{"formula": "MgZnO2", "sg": "P-6m2", "case": "(11-20) surface, 3.5 Å film", "xc": "HSE06@PBE", "ionization potential [eV]": 6.28}
{"formula": "Cs₂I₃Rb(110) surface", "sg": "I4/mmm, No. 139", "case": "3.8 Å film", "xc": "HSE06@PBE", "ionization potential [eV]": 6.05}
{"formula": "marshite (copper(I) iodide)", "case": "(110)-oriented surface, 8.4 Å film", "xc": "HSE06+D3(BJ)", "ionization potential [eV]": 5.57, "experimental value": "CuI (F-43m): ionisation energy = 5.2 eV"}
{"formula": "GaInSSe", "sg": "P6₃mc, No. 186", "case": "ultrathin sheet, 2 layers", "xc": "r2SCAN+D3(BJ)", "remark": "doubtful", "ionization potential [eV]": 6.05}
{"formula": "hafnium oxide (HfO₂)", "sg": "Pca2₁, No. 29", "case": "(100)-oriented surface, 5.3 Å film", "xc": "DFT (r2SCAN)", "ionization potential [eV]": 7.61}
{"formula": "Al₂GaLi₃O₆(010) surface", "sg": "C2/m, No. 12", "case": "4.3 Å film", "xc": "DFT (r2SCAN)", "ionization potential [eV]": 5.66}
{"formula": "KNaH2", "case": "(110) film, about 10 Å thick ({100} on the underlying cubic axes)", "xc": "HSE06@PBE", "ionization potential [eV]": 4.48}
{"formula": "zinc-blende aluminum nitride(110) surface", "case": "9.3 Å film", "xc": "DFT-PBEsol", "ionization potential [eV]": 5.73, "experimental value": "AlN (P63mc): ionisation energy = 9.5 eV (air-exposed epitaxial film, unchanged after sputter and anneal, synchrotron ARUPS)"}
{"formula": "magnesium metasilicate (MgSiO₃)", "sg": "C2/m, No. 12", "case": "(100)-oriented surface, 20.8 Å film", "xc": "HSE06@PBE", "ionization potential [eV]": 7.96}
{"formula": "GaAlNAs", "sg": "P3m1", "case": "(11-20) surface, 5.4 Å film", "xc": "DFT-PBE", "ionization potential [eV]": 5.11}
{"formula": "HgNPSn(11-20) surface", "sg": "P3m1, No. 156", "case": "7.9 Å film", "xc": "HSEsol", "ionization potential [eV]": 5.75}
{"formula": "Ga₃SSeTe", "case": "ultrathin sheet", "xc": "DFT (LDA)", "ionization potential [eV]": 5.73}
{"formula": "As₂Bi₃SbSe₃Te₆", "case": "ultrathin sheet", "xc": "DFT-PBEsol", "remark": "doubtful", "ionization potential [eV]": 5.40}
{"formula": "SSe₅Sn₃", "case": "ultrathin sheet", "xc": "DFT (r2SCAN)", "remark": "doubtful", "ionization potential [eV]": 6.26}
{"formula": "chalcopyrite magnesium silicon nitride(110) surface", "case": "4.9 Å film", "xc": "HSE06@PBE", "ionization potential [eV]": 5.92}
{"formula": "Al₃AsP₂(010) surface", "sg": "Imm2, No. 44", "case": "5.9 Å film", "xc": "HSE06@PBE", "ionization potential [eV]": 5.79}
{"formula": "Ge₃Sn(11-20) surface", "sg": "P3m1, No. 156", "case": "4.2 Å film, hydrogen-capped", "xc": "WC", "ionization potential [eV]": 5.29}
{"formula": "HLi₄P(001) surface", "sg": "I4₁/a, No. 88", "case": "15.1 Å film", "xc": "WC", "ionization potential [eV]": 3.38}
{"formula": "AlAs₃Ga₃P(010) surface", "sg": "Cm, No. 8", "case": "4.0 Å film", "xc": "DFT (r2SCAN)", "ionization potential [eV]": 5.68}
{"formula": "As₄S₅Se", "case": "ultrathin sheet", "xc": "DFT-PBEsol", "ionization potential [eV]": 5.69}
{"formula": "HfSSe", "case": "ultrathin sheet", "xc": "WC", "ionization potential [eV]": 5.83}
{"formula": "perovskite lanthanum scandate(100) surface", "case": "8.6 Å film", "xc": "B3LYP", "ionization potential [eV]": 6.75}
{"formula": "Al₂As₅GaIn₂(010) surface", "sg": "Cm, No. 8", "case": "6.2 Å film", "xc": "DFT-PBEsol", "ionization potential [eV]": 5.13}
{"formula": "Al₄GaP₅(100) surface", "sg": "Imm2, No. 44", "case": "3.9 Å film", "xc": "DFT-PBE", "ionization potential [eV]": 5.97}